First-principles data

We ran DD-PBE0 on HSE06 geometries on the C_{O}-Ti_{Hf} associate in monoclinic HfO2 (space group P2_1/c) (charge +1, spin 1/2, on the O site with 3 Hf at a mean 2.08 Å, about C1 symmetry, nucleus: O with 3 Hf at 2.03 to 2.13 Å, 2.82 Å from the atom with the most spin) (remark: this charge is never the stable one) and found that its a_iso(¹⁷O) is -17.1 MHz, its ¹⁷O anisotropic HFCC A_aniso (A∥ = A_iso + 2A_aniso) is -4.71 MHz, its nuclear quadrupole coupling constant of ¹⁷O is 0.85 MHz and its spin-up minus spin-down electron count in the atom's Voronoi cell is 0.034 electrons. When the Y_{Al}-Y_{Al} associate in alpha-Al2O3 (space group R-3c) (charge +2, spin 1, about C1 symmetry, nucleus: O with 2 Al at 1.86 to 1.95 Å and 2 Y at 2.13 to 2.25 Å, 6.0 Å from the atom with the most spin) is calculated with DD-PBE0 on HSE06 geometries, the a_iso(¹⁷O) is -30.4 MHz, the ¹⁷O anisotropic HFCC A_aniso (A∥ = A_iso + 2A_aniso) is -23.0 MHz, the nuclear quadrupole coupling constant of ¹⁷O is -4.50 MHz and the spin-up minus spin-down electron count in the atom's Voronoi cell is 0.271 electrons. When N on O's site next to Ti on Zr's site in monoclinic ZrO2 (space group P21/c) (charge 0, spin 1/2, on the O site with 3 Zr at a mean 2.09 Å, about C1 symmetry, nucleus: O with 3 Zr at 2.03 to 2.18 Å, 2.82 Å from the atom with the most spin) is calculated with HSE (remark: this charge is never the stable one), the a_iso(¹⁷O) is -8.91 MHz, the ¹⁷O anisotropic HFCC A_aniso (A∥ = A_iso + 2A_aniso) is -4.74 MHz, the spin-up minus spin-down electron count in the atom's Voronoi cell is 0.028 electrons, the site-projected net spin of s character (PAW sphere) is 0.001 electrons and the N_p↑ − N_p↓ in the atom's PAW sphere is 0.023 electrons. We ran HSE on the W_{Hf}-H_{i} associate in HfZrO4 (space group Pc) (polar orthorhombic phase, Hf and Zr in alternate (001) planes, charge -1, spin 1, about C1 symmetry, nucleus: O with 1 Hf at 2.03 Å and 2 Zr at 2.03 to 2.13 Å, 2.93 Å from the atom with the most spin) and found that its a_iso(¹⁷O) is -5.98 MHz, its ¹⁷O anisotropic HFCC A_aniso (A∥ = A_iso + 2A_aniso) is -0.77 MHz, its nuclear quadrupole coupling constant of ¹⁷O is 0.84 MHz, its electric field gradient asymmetry parameter is 0.89, its spin-up minus spin-down electron count in the atom's Voronoi cell is 0.016 electrons and its site-projected net spin of s character (PAW sphere) is 0.001 electrons. We ran HSE on a Co_{Y} center in C-type Y2O3 (charge -2, spin 1, on the Y site with 6 O at a mean 2.28 Å, about C1 symmetry, nucleus: O with 4 Y at 2.24 to 2.30 Å, 3.74 Å from the atom with the most spin) and found that its a_iso(¹⁷O) is 3.23 MHz, its ¹⁷O anisotropic HFCC A_aniso (A∥ = A_iso + 2A_aniso) is 0.52 MHz, its nuclear quadrupole coupling constant of ¹⁷O is -0.75 MHz, its electric field gradient asymmetry parameter is 0.87, its spin-up minus spin-down electron count in the atom's Voronoi cell is -0.026 electrons and its site-projected net spin of s character (PAW sphere) is -0.001 electrons.